Relaxed structures from a DFT study of S on Si's site at the 90° Shockley partial in Si (Fd-3m)

They can include metastable forms and reference structures, such as a clean host or a free molecule. Learned potentials proposed many of the starting structures, and made any amorphous part.

The defect in the dipole's cell (SSi575, charge +2), relaxed in r2SCAN:
576
Lattice="18.8433 -18.9121 -0.0004 21.0148 18.9121 -0.0003 0 0 15.3992" pbc="T T T"
Si 16.475 -12.98 0.039
Si 23.088 -12.994 0.045
Si 18.687 -12.198 0.036
Si 25.259 -12.159 0.039
Si 11.937 -9.838 0.027
Si 7.473 -6.655 0.049
Si 9.703 -5.785 0.045
Si 30.766 3.403 0.044
Si 30.739 5.814 0.035
Si 32.969 6.678 0.041
Si 26.266 9.036 0.01
Si 21.79 9.841 -0.001
Si 28.498 9.859 0.03
Si 15.17 12.175 0.025
Si 21.757 12.203 0.035
Si 17.348 12.995 0.03
Si 23.971 12.991 0.046
Si 21.014 -16.155 0.097
Si 16.588 -15.339 0.075
Si 9.69 -3.37 0.067
Si 31.81 -2.913 0.079
Si 5.066 -2.752 0.105
Si 35.399 2.772 0.076
Si 8.65 2.898 0.128
Si 4.346 3.565 0.1
Si 17.253 15.345 0.076
Si 23.871 15.352 0.087
Si 19.43 16.154 0.084
Si 37.996 -0.395 0.151
Si 2.483 0.399 0.184
Si 35.764 0.419 0.176
Si 4.739 -0.396 0.257
Si 31.445 -0.626 0.432
Si 9.087 0.619 0.532
Si 29.235 -0.633 1.375
Si 11.355 0.632 1.426
Si 15.73 -0.394 1.692
Si 19.868 -3.551 1.832
Si 13.139 -3.469 1.824
Si 26.431 -3.534 1.814
Si 28.658 -2.869 1.788
Si 22.103 -2.76 1.818
Si 15.437 -2.738 1.821
Si 22.395 -0.417 1.803
Si 17.99 0.399 1.757
Si 24.669 0.357 1.784
Si 18.283 2.746 1.819
Si 11.776 2.913 1.785
Si 20.522 3.549 1.835
Si 13.99 3.601 1.804
Si 14.054 5.939 1.843
Si 15.304 -9.825 1.926
Si 21.948 -9.845 1.92
Si 28.521 -9.792 1.869
Si 17.533 -9.051 1.916
Si 24.145 -9.038 1.912
Si 30.736 -6.773 1.861
Si 17.551 -6.691 1.877
Si 24.16 -6.692 1.873
Si 19.782 -5.908 1.87
Si 26.359 -5.894 1.87
Si 13.082 -5.849 1.878
Si 25.039 2.703 1.899
Si 27.358 3.423 1.868
Si 27.374 5.827 1.905
Si 20.635 5.907 1.871
Si 16.259 6.709 1.866
Si 22.872 6.686 1.885
Si 9.688 6.802 1.862
Si 16.281 9.053 1.904
Si 22.905 9.052 1.919
Si 11.903 9.819 1.867
Si 25.136 9.836 1.931
Si 18.479 9.852 1.915
Si 17.707 -16.142 2.014
Si 19.903 -15.35 2.014
Si 13.125 -12.986 1.968
Si 19.794 -12.994 1.969
Si 15.347 -12.193 1.959
Si 21.991 -12.2 1.964
Si 10.822 -9.016 1.954
Si 10.825 -6.614 1.957
Si 32.918 -5.97 1.958
Si 6.318 -5.889 1.98
Si 32.859 -3.636 2.017
Si 6.243 -3.516 2.018
Si 35.002 -2.764 2.007
Si 8.462 -2.649 2.028
Si 32.034 2.712 1.979
Si 5.443 2.766 2.035
Si 34.243 3.559 1.989
Si 7.571 3.66 2.041
Si 7.511 5.992 1.97
Si 29.621 6.642 1.953
Si 29.616 9.043 1.953
Si 18.443 12.207 1.955
Si 25.109 12.21 1.966
Si 20.642 12.997 1.965
Si 20.537 15.354 2.009
Si 22.734 16.147 2.019
Si 1.416 -0.404 2.105
Si 34.752 -0.404 2.121
Si 39.023 0.409 2.095
Si 5.806 0.419 2.206
Si 32.539 0.383 2.205
Si 8.085 -0.312 2.391
Si 12.368 -0.302 3.42
Si 29.202 0.4 3.511
Si 14.661 0.409 3.594
Si 29.636 -3.721 3.731
Si 12.018 -2.643 3.742
Si 19.048 -0.403 3.691
Si 21.295 0.412 3.701
Si 14.996 2.752 3.72
Si 17.218 3.543 3.747
Si 10.775 3.761 3.736
Si 18.634 -9.847 3.849
Si 25.226 -9.826 3.841
Si 20.847 -9.063 3.841
Si 14.188 -9.026 3.848
Si 27.422 -9.046 3.795
Si 14.199 -6.652 3.809
Si 20.856 -6.709 3.803
Si 27.422 -6.723 3.779
Si 29.639 -6.033 3.777
Si 16.45 -5.896 3.798
Si 23.073 -5.929 3.796
Si 23.105 -3.578 3.764
Si 16.536 -3.536 3.754
Si 18.794 -2.753 3.756
Si 25.317 -2.831 3.75
S 25.551 -0.557 3.766
Si 28.641 2.708 3.76
Si 21.605 2.758 3.758
Si 23.872 3.54 3.766
Si 17.325 5.899 3.786
Si 23.984 5.904 3.805
Si 10.781 6.067 3.775
Si 12.999 6.744 3.772
Si 19.54 6.697 3.799
Si 26.241 6.662 3.812
Si 13.002 9.065 3.791
Si 19.574 9.056 3.835
Si 15.197 9.843 3.833
Si 21.791 9.841 3.847
Si 21.014 -16.155 3.948
Si 16.572 -15.346 3.933
Si 16.465 -12.986 3.894
Si 23.087 -12.994 3.895
Si 18.679 -12.206 3.889
Si 25.26 -12.16 3.888
Si 11.954 -9.81 3.878
Si 7.476 -6.655 3.899
Si 9.705 -5.786 3.896
Si 9.691 -3.37 3.917
Si 31.738 -2.799 3.911
Si 35.376 2.768 3.942
Si 30.875 3.514 3.894
Si 30.791 5.887 3.883
Si 33.008 6.72 3.892
Si 26.265 9.048 3.85
Si 28.5 9.858 3.88
Si 15.166 12.179 3.877
Si 21.757 12.203 3.885
Si 17.342 13.003 3.884
Si 23.972 12.991 3.895
Si 17.244 15.356 3.932
Si 23.872 15.352 3.937
Si 19.422 16.16 3.941
Si 5.067 -2.752 3.955
Si 37.955 -0.393 4.032
Si 2.485 0.399 4.037
Si 8.65 2.898 3.978
Si 4.347 3.565 3.95
Si 4.741 -0.396 4.107
Si 31.399 -0.446 4.097
Si 35.699 0.411 4.081
Si 9.09 0.619 4.382
Si 11.358 0.632 5.276
Si 28.465 -0.674 5.394
Si 15.73 -0.394 5.546
Si 22.3 -0.418 5.634
Si 17.989 0.398 5.614
Si 24.529 0.363 5.623
Si 25.011 2.702 5.638
Si 11.778 2.914 5.635
Si 28.52 -9.794 5.717
Si 30.734 -6.781 5.704
Si 17.544 -6.697 5.73
Si 24.133 -6.718 5.731
Si 26.337 -5.956 5.697
Si 19.774 -5.915 5.727
Si 13.082 -5.85 5.73
Si 19.855 -3.558 5.692
Si 26.366 -3.614 5.692
Si 13.139 -3.47 5.676
Si 28.6 -2.954 5.653
Si 22.084 -2.766 5.699
Si 15.437 -2.739 5.674
Si 18.281 2.745 5.669
Si 27.339 3.434 5.65
Si 20.519 3.549 5.685
Si 13.992 3.6 5.654
Si 27.364 5.835 5.715
Si 14.055 5.939 5.693
Si 20.634 5.907 5.719
Si 16.26 6.708 5.715
Si 22.87 6.689 5.731
Si 9.688 6.801 5.711
Si 11.903 9.813 5.712
Si 13.109 -12.999 5.827
Si 19.789 -12.999 5.82
Si 15.334 -12.202 5.815
Si 21.986 -12.208 5.815
Si 21.938 -9.856 5.772
Si 15.297 -9.833 5.779
Si 17.526 -9.058 5.77
Si 24.135 -9.058 5.763
Si 10.82 -9.019 5.806
Si 10.824 -6.616 5.81
Si 6.319 -5.889 5.829
Si 32.898 -5.94 5.787
Si 32.826 -3.593 5.833
Si 7.511 5.991 5.819
Si 29.617 6.635 5.801
Si 29.614 9.039 5.806
Si 16.281 9.053 5.751
Si 22.905 9.054 5.768
Si 25.136 9.837 5.778
Si 18.479 9.853 5.764
Si 18.442 12.207 5.803
Si 25.11 12.21 5.814
Si 20.642 12.996 5.814
Si 17.704 -16.144 5.866
Si 19.901 -15.354 5.865
Si 6.244 -3.517 5.867
Si 34.974 -2.751 5.857
Si 8.464 -2.649 5.878
Si 39.024 0.408 5.948
Si 31.988 2.707 5.868
Si 5.443 2.766 5.886
Si 34.212 3.543 5.862
Si 7.571 3.659 5.891
Si 20.536 15.353 5.857
Si 22.733 16.146 5.869
Si 1.416 -0.405 5.955
Si 34.554 -0.411 5.991
Si 32.234 0.346 6.13
Si 5.808 0.419 6.056
Si 8.088 -0.312 6.241
Si 12.369 -0.301 7.272
Si 14.662 0.41 7.448
Si 27.859 0.359 7.394
Si 25.62 -0.437 7.525
Si 27.416 -9.054 7.644
Si 27.411 -6.732 7.631
Si 29.631 -6.061 7.618
Si 29.636 -3.756 7.616
Si 23.157 -3.56 7.623
Si 16.53 -3.542 7.608
Si 18.787 -2.756 7.615
Si 25.375 -2.778 7.619
Si 12.018 -2.642 7.593
Si 19.047 -0.405 7.552
Si 21.293 0.411 7.58
Si 28.391 2.676 7.618
Si 14.997 2.753 7.572
Si 21.61 2.753 7.602
Si 17.22 3.542 7.598
Si 23.89 3.504 7.593
Si 10.777 3.762 7.585
Si 17.326 5.898 7.635
Si 23.989 5.88 7.636
Si 10.782 6.067 7.624
Si 13.001 6.745 7.622
Si 19.542 6.696 7.649
Si 26.243 6.652 7.649
Si 13.002 9.066 7.639
Si 16.463 -12.99 7.745
Si 23.086 -12.998 7.746
Si 18.677 -12.207 7.74
Si 25.258 -12.166 7.739
Si 11.93 -9.845 7.731
Si 18.634 -9.848 7.7
Si 25.222 -9.833 7.693
Si 20.847 -9.061 7.693
Si 14.169 -9.047 7.699
Si 7.474 -6.657 7.749
Si 14.189 -6.667 7.66
Si 20.863 -6.705 7.657
Si 16.442 -5.905 7.651
Si 23.076 -5.912 7.653
Si 9.704 -5.786 7.746
Si 30.722 5.804 7.744
Si 32.957 6.668 7.746
Si 26.264 9.041 7.693
Si 19.574 9.055 7.683
Si 21.791 9.841 7.696
Si 15.194 9.853 7.673
Si 28.498 9.857 7.73
Si 15.157 12.193 7.708
Si 21.758 12.202 7.733
Si 17.338 13.005 7.728
Si 23.972 12.99 7.744
Si 21.013 -16.157 7.797
Si 16.568 -15.35 7.784
Si 9.691 -3.37 7.768
Si 31.756 -2.863 7.791
Si 5.067 -2.752 7.804
Si 35.372 2.762 7.794
Si 8.652 2.898 7.828
Si 30.738 3.388 7.761
Si 4.345 3.562 7.8
Si 17.234 15.358 7.775
Si 23.873 15.35 7.785
Si 19.414 16.157 7.785
Si 37.921 -0.399 7.857
Si 2.487 0.397 7.885
Si 35.647 0.398 7.898
Si 4.743 -0.397 7.956
Si 31.271 -0.588 8.159
Si 9.093 0.62 8.232
Si 29.028 -0.634 9.131
Si 11.36 0.634 9.128
Si 15.732 -0.394 9.401
Si 19.875 -3.551 9.542
Si 26.414 -3.609 9.537
Si 13.138 -3.471 9.527
Si 28.619 -2.909 9.503
Si 15.436 -2.739 9.527
Si 22.107 -2.747 9.544
Si 22.361 -0.398 9.497
Si 17.991 0.398 9.474
Si 24.6 0.41 9.477
Si 18.288 2.745 9.519
Si 24.97 2.745 9.54
Si 11.778 2.916 9.487
Si 20.528 3.547 9.536
Si 27.269 3.493 9.548
Si 13.993 3.601 9.505
Si 14.056 5.94 9.543
Si 21.943 -9.853 9.622
Si 15.293 -9.838 9.628
Si 28.519 -9.796 9.567
Si 17.524 -9.058 9.619
Si 24.138 -9.05 9.614
Si 30.734 -6.785 9.557
Si 17.547 -6.696 9.581
Si 24.152 -6.709 9.58
Si 32.91 -5.972 9.645
Si 13.079 -5.852 9.581
Si 19.778 -5.909 9.578
Si 26.356 -5.942 9.558
Si 20.638 5.904 9.568
Si 27.343 5.869 9.588
Si 16.261 6.71 9.562
Si 22.878 6.675 9.573
Si 9.687 6.8 9.561
Si 22.908 9.043 9.611
Si 16.281 9.055 9.593
Si 11.902 9.81 9.562
Si 25.137 9.832 9.625
Si 18.48 9.851 9.612
Si 18.441 12.206 9.648
Si 17.704 -16.146 9.713
Si 19.9 -15.354 9.713
Si 13.099 -13.013 9.674
Si 19.791 -12.999 9.67
Si 15.326 -12.208 9.663
Si 21.987 -12.206 9.664
Si 10.816 -9.022 9.657
Si 10.823 -6.618 9.659
Si 6.318 -5.89 9.679
Si 32.847 -3.639 9.702
Si 6.244 -3.518 9.716
Si 34.983 -2.758 9.711
Si 8.463 -2.65 9.728
Si 31.969 2.666 9.712
Si 5.445 2.765 9.734
Si 34.192 3.529 9.704
Si 7.572 3.659 9.74
Si 7.511 5.99 9.67
Si 29.602 6.634 9.658
Si 29.612 9.037 9.657
Si 25.11 12.206 9.661
Si 20.642 12.992 9.663
Si 20.535 15.35 9.702
Si 22.732 16.143 9.715
Si 1.406 -0.408 9.793
Si 39.007 0.403 9.776
Si 34.606 -0.413 9.861
Si 5.811 0.418 9.904
Si 32.32 0.321 10.02
Si 8.089 -0.312 10.09
Si 12.37 -0.301 11.124
Si 28.039 0.319 11.138
Si 25.75 -0.408 11.341
Si 14.664 0.411 11.301
Si 29.65 -3.752 11.442
Si 25.407 -2.747 11.445
Si 12.017 -2.642 11.443
Si 19.066 -0.402 11.407
Si 21.317 0.409 11.429
Si 28.412 2.657 11.448
Si 15.002 2.754 11.423
Si 17.226 3.544 11.449
Si 10.774 3.764 11.437
Si 18.638 -9.845 11.548
Si 25.226 -9.83 11.542
Si 20.852 -9.054 11.541
Si 27.421 -9.054 11.497
Si 14.17 -9.046 11.548
Si 14.192 -6.666 11.509
Si 20.875 -6.697 11.504
Si 27.422 -6.736 11.484
Si 29.639 -6.055 11.471
Si 16.445 -5.903 11.5
Si 23.088 -5.896 11.497
Si 16.537 -3.54 11.457
Si 23.188 -3.541 11.463
Si 18.796 -2.753 11.462
Si 21.609 2.757 11.463
Si 23.87 3.542 11.473
Si 17.329 5.901 11.485
Si 23.978 5.903 11.507
Si 10.779 6.071 11.477
Si 12.999 6.745 11.472
Si 19.548 6.693 11.5
Si 26.229 6.675 11.518
Si 13.001 9.065 11.49
Si 19.576 9.051 11.533
Si 15.199 9.836 11.525
Si 21.797 9.826 11.548
Si 21.017 -16.157 11.643
Si 16.568 -15.348 11.629
Si 16.464 -12.988 11.591
Si 23.088 -12.997 11.594
Si 18.678 -12.204 11.587
Si 25.259 -12.163 11.589
Si 11.932 -9.845 11.579
Si 7.474 -6.655 11.599
Si 9.703 -5.785 11.596
Si 9.69 -3.37 11.617
Si 31.777 -2.885 11.647
Si 35.372 2.761 11.636
Si 30.743 3.388 11.603
Si 4.348 3.564 11.648
Si 30.728 5.803 11.59
Si 32.959 6.67 11.593
Si 26.259 9.054 11.553
Si 28.496 9.859 11.581
Si 15.17 12.168 11.562
Si 21.76 12.192 11.582
Si 17.344 12.998 11.579
Si 23.973 12.983 11.594
Si 23.872 15.346 11.633
Si 17.247 15.35 11.624
Si 19.424 16.156 11.633
Si 5.066 -2.754 11.652
Si 37.953 -0.398 11.711
Si 2.487 0.397 11.722
Si 8.65 2.898 11.678
Si 4.742 -0.397 11.799
Si 35.697 0.403 11.754
Si 31.332 -0.607 12.027
Si 9.089 0.62 12.082
Si 29.074 -0.618 12.983
Si 11.356 0.634 12.976
Si 28.648 -2.895 13.34
Si 15.739 -0.394 13.252
Si 22.423 -0.395 13.334
Si 18.002 0.398 13.324
Si 24.69 0.401 13.313
Si 11.777 2.915 13.334
Si 28.518 -9.789 13.425
Si 30.737 -6.784 13.408
Si 17.553 -6.692 13.428
Si 24.161 -6.699 13.423
Si 13.081 -5.851 13.429
Si 19.785 -5.903 13.423
Si 26.365 -5.927 13.403
Si 26.436 -3.592 13.364
Si 13.139 -3.47 13.375
Si 19.887 -3.545 13.386
Si 15.437 -2.738 13.373
Si 22.122 -2.74 13.38
Si 18.29 2.746 13.376
Si 24.993 2.741 13.388
Si 20.531 3.545 13.395
Si 27.29 3.483 13.383
Si 13.992 3.603 13.353
Si 14.055 5.942 13.393
Si 20.638 5.903 13.427
Si 27.352 5.861 13.433
Si 16.261 6.709 13.414
Si 22.879 6.67 13.449
Si 9.685 6.805 13.416
Si 16.282 9.053 13.45
Si 11.902 9.812 13.415
Si 13.106 -13.007 13.52
Si 19.796 -12.994 13.516
Si 15.332 -12.203 13.51
Si 21.992 -12.201 13.512
Si 15.298 -9.834 13.476
Si 21.948 -9.847 13.47
Si 17.529 -9.054 13.467
Si 10.818 -9.02 13.504
Si 24.143 -9.042 13.461
Si 10.824 -6.617 13.508
Si 32.922 -5.992 13.494
Si 6.316 -5.889 13.529
Si 32.876 -3.666 13.544
Si 34.205 3.535 13.549
Si 7.51 5.991 13.52
Si 29.607 6.636 13.503
Si 22.908 9.041 13.478
Si 29.614 9.039 13.505
Si 18.482 9.849 13.462
Si 25.137 9.831 13.488
Si 18.445 12.202 13.498
Si 25.108 12.206 13.518
Si 20.645 12.991 13.51
Si 17.714 -16.142 13.556
Si 19.908 -15.35 13.559
Si 6.241 -3.516 13.566
Si 35.001 -2.763 13.559
Si 8.461 -2.649 13.577
Si 1.429 -0.407 13.641
Si 39.045 0.41 13.62
Si 31.985 2.67 13.552
Si 5.442 2.765 13.585
Si 7.57 3.659 13.591
Si 20.54 15.348 13.551
Si 22.736 16.143 13.564
Si 34.655 -0.413 13.705
Si 5.803 0.418 13.753
Si 8.083 -0.312 13.939
Si 32.385 0.332 13.854
Si 12.366 -0.301 14.97
Si 28.093 0.334 15.006
Si 14.657 0.411 15.144
Si 25.801 -0.419 15.224
Si 27.419 -6.708 15.341
Si 29.642 -6.045 15.323
Si 16.447 -5.901 15.346
Si 23.093 -5.894 15.342
Si 29.66 -3.74 15.286
Si 16.537 -3.539 15.303
Si 23.19 -3.539 15.303
Si 18.796 -2.753 15.302
Si 25.412 -2.748 15.274
Si 12.017 -2.642 15.29
Si 19.085 -0.405 15.255
Si 21.352 0.403 15.261
Si 21.625 2.749 15.32
Si 28.438 2.668 15.291
Si 14.995 2.754 15.271
Si 17.218 3.545 15.297
Si 23.907 3.489 15.345
Si 10.775 3.762 15.285
Si 17.324 5.901 15.336
Si 10.781 6.067 15.325
Si 12.999 6.747 15.323
Si 13.002 9.068 15.343
Si 18.643 -9.839 15.396
Si 25.227 -9.825 15.391
Si 20.857 -9.05 15.389
Si 14.175 -9.041 15.396
Si 27.417 -9.035 15.354
Si 14.194 -6.662 15.357
Si 20.878 -6.693 15.351
Si 23.996 5.87 15.377
Si 26.249 6.644 15.38
Si 19.541 6.698 15.35
Si 19.573 9.056 15.385
Si 15.199 9.841 15.382
